isolated neutral Cr–Y atom pair, lowest-energy electronic solution found, interaction potential in units of the bare nucleus–nucleus Coulomb energy; scalar-relativistic r²SCAN (remark: not checked against measurements); screening function of the repulsive pair potential at 0.25 Å 0.180; screening function of the repulsive pair potential at 0.3 Å 0.143; screening function of the repulsive pair potential at 0.35 Å 0.112; screening function of the repulsive pair potential at 0.4 Å 0.0882; screening function of the repulsive pair potential at 0.45 Å 0.0711; screening function of the repulsive pair potential at 0.5 Å 0.0581
gaseous PH2Et; PBE0-D3(BJ); central-atom-to-ligand P-H distance 1.422 Å; central-atom-to-ligand P-C distance 1.852 Å; IAO atomic charge at the P center 0.17 e; Bader charge of the central P atom 1.48 e
amorphous InGaZnO4, O atom (bonded to 1 In and 2 Ga; 3.28 Å from the defect) at an O vacancy (charge 0; the missing O was bonded to 3 In and 1 Zn; nearest metals In at 1.7 Å, Zn at 1.7 Å, In at 2.3 Å, In at 2.6 Å and Ga at 3.6 Å); DFT-r2SCAN (remark: not checked against measurements; a learned potential made the glass; with the core hole its sign may differ); initial-state O 1s core-level shift (CLS) from the mean O binding energy in the defect-free film 0.31 eV; O 1s binding energy shift in the initial-state approximation, relative to the same atom without the defect 0.14 eV
Hf(OiPr)4 adsorbed on 4H-SiC(0001), with one OH on each top Si atom, adsorbed without dissociation, 0.56/nm²; RPBE-D3//r²SCAN+rVV10 (remark: not checked against measurements; an idealized termination; counts from the monomer, though the vapour can be largely dimers); adsorption energy (negative if bound) -0.86 eV
initially clean bixbyite In<sub>2</sub>O<sub>3</sub>(111) with 6.8 adsorbed H atoms per nm², reaction 1/2 H2(g) → H(surface), 1.78 nm² surface cell; RPBE//r²SCAN+rVV10 (remark: not checked against measurements; a rebuilt layer, which a real surface needn't reach; electrons probably enter the slab's conduction band, so it's sensitive to the cell and method); average reaction energy from zero to this coverage -0.12 eV; coverage-averaged reaction energy, 4.5 nm⁻² → this coverage 0.13 eV
reaction Ta(HCl)N* → TaN* + HCl* on N-terminated ε-TaN(10-11); harmonic transition-state theory on rev-vdW-DF2 (remark: this method missed its lab check on barriers; freeing the products takes more than this barrier; only an estimate, as no saddle converged; a reactant or product has no intact minimum); base-10 logarithm of the forward reaction rate constant in s⁻¹ at 200 °C 12.0; base-10 logarithm of the forward reaction rate constant in s⁻¹ at 300 °C 12.2; base-10 logarithm of the forward reaction rate constant in s⁻¹ at 400 °C 12.3
H/Si(100)-(2×1) at one H per dimer atom, reaction Mo(cht)(CO)3 → Mo(cht)(CO)2* + CO (Mo(cht)(CO)3 = tricarbonyl(cycloheptatriene)molybdenum), 1.18 nm² supercell; r²SCAN+rVV10 (remark: this method missed its lab check on barriers); activation energy from the adsorbed state 1.62 eV; transition-state energy referenced to the reactants at infinite separation 1.07 eV
the gas-phase dissociation Hf(NMe2)3(OH)⁻ → Hf(NMe2)3 + OH⁻; ωB97M-V//ωB97X-D3(BJ) (remark: not checked against measurements; more diffuse functions might bind the anion more; the ion is at best metastable); D(0 K) 3.45 eV
adsorbed SiF<sub>2</sub> on Co/Si-terminated CoSi(100); rev-vdW-DF2; shortest Si–Co bond length between adsorbate and surface 2.10 Å; nearest-neighbour distance from adsorbate Si to surface Si 2.90 Å; adsorbate F–Si bond length 1.60 Å
isolated neutral S–Pd atom pair, for the lowest state found, signed by the polarity of the palladium end; scalar-relativistic r²SCAN; electric dipole moment at an internuclear distance of 2 Å 2.58 D
bilayer SnS<sub>2</sub> in antiparallel alignment as it slides from the AbC AcB to the AbC BaC configuration, biaxially strained by -4%, stacking written from the bottom layer up, anion sites capitalized; rev-vdW-DF2 (remark: not checked against measurements; sensitive to the choice of valence shells); formation energy of a shear domain wall within the FK model 0.735 eV/nm; tensile domain-wall energy per unit length in the FK model 1.234 eV/nm; tensile soliton width (Frenkel-Kontorova model) 6.81 nm
aqueous conversion of [VOCl(H2O)4]⁺ (distorted octahedral, doublet) to [VOCl(H2O)3]⁺ (square pyramidal, doublet), liquid water as the balancing species; ωB97M-V/SMD//B3LYP-D4 with no outer waters (remark: not checked against measurements); standard ΔG at 25 °C 13.1 kJ mol⁻¹